Calculated properties

Task: estimate the HSE06 result for the point defect Pd_Au in ZrAu (P4/nmm, #129) (substitution level 1/16).
Answer: N(E) within ~0.4 eV of EF 0.430 states/eV per atom

Task: estimate the PBEsol result for ordered AgZnAl0.25Ga0.75Te3 (P1, #1).
Answer: volume 29.2 A^3/atom